{"compound": "CsNpVBr6", "space_group": "#149", "method": "DFT-HSE06", "calculated band gap [eV]": 3.8}
{"compound": "C6H8O5", "space_group": "#13", "method": "DFT-HSE06", "calculated band gap [eV]": 3.9}
{"compound": "Sr3SbI3", "space_group": "#221", "method": "DFT-HSE06", "calculated band gap [eV]": 1.9}
{"compound": "Re2OF8", "space_group": "C2/m", "method": "DFT-HSE06", "calculated band gap [eV]": 1.0}
{"compound": "K3Pm2TmSe6", "space_group": "#12", "method": "DFT-HSE06", "remark": "4f levels left out", "calculated band gap [eV]": 2.7}
{"compound": "NbClF8", "space_group": "#54", "method": "DFT-HSE06", "calculated band gap [eV]": 5.5}
{"compound": "CaScFe2Si2C", "space_group": "#8", "method": "DFT-r2SCAN", "calculated band gap [eV]": 0.0}
{"compound": "YScOSe2", "space_group": "#129", "method": "DFT-HSE06", "calculated band gap [eV]": 0.5}
{"compound": "AlSe", "space_group": "#194", "method": "DFT-HSE06", "calculated band gap [eV]": 1.8}
{"compound": "Rb3K4NaCl8", "space_group": "#166", "method": "DFT-HSE06", "calculated band gap [eV]": 6.3}
{"compound": "AgPtF4", "space_group": "#140", "method": "DFT-HSE06", "calculated band gap [eV]": 1.4}
{"compound": "Ag3BrF3", "space_group": "#12", "method": "DFT-HSE06", "calculated band gap [eV]": 0.0}
{"compound": "YSc5Sb6", "space_group": "#12", "method": "r²SCAN+rVV10", "calculated band gap [eV]": 0.0}
{"compound": "NaCrPaS4", "space_group": "#74", "method": "DFT-HSE06", "calculated band gap [eV]": 0.3}
{"compound": "Ti3Mn2Co", "space_group": "P4/mmm", "method": "DFT-r2SCAN", "calculated band gap [eV]": 0.0}
{"compound": "La3NiGa2", "space_group": "#62", "method": "DFT-r2SCAN", "calculated band gap [eV]": 0.0}
{"compound": "ZnHPO4·H2O", "space_group": "#2", "method": "DFT-HSE06", "calculated band gap [eV]": 6.3}
{"compound": "AcMg2TaN4", "space_group": "#31", "method": "DFT-HSE06", "calculated band gap [eV]": 3.0}
{"compound": "BaY(PO4)2", "space_group": "#12", "method": "DFT-HSE06", "calculated band gap [eV]": 1.8}
{"compound": "zincblende CdS", "space_group": "#216", "method": "DFT-HSE06", "calculated band gap [eV]": 2.1, "measured": "band gap = 2.4 eV (zincblende, 300 K, direct)"}
{"compound": "C16H6O8Zn2", "space_group": "#15", "method": "DFT-HSE06", "calculated band gap [eV]": 4.0}
{"compound": "Mg5Pt6In", "space_group": "#71", "method": "DFT-r2SCAN", "calculated band gap [eV]": 0.0}
{"compound": "Au2Be", "space_group": "#139", "method": "DFT-HSE06", "calculated band gap [eV]": 0.0}
{"compound": "MgCoAl4", "space_group": "Pmma", "method": "DFT-r2SCAN", "calculated band gap [eV]": 0.0}